Within r²SCAN, GeSi7O16 (P3121) is found to have a shear modulus of 40.9 GPa, a Young's modulus E of 91.8 GPa, a transverse contraction ratio of 0.12, a density of 2.86 g cm⁻³, a hydrostatic bulk modulus of 40.0 GPa and a universal elastic anisotropy index of 0.90.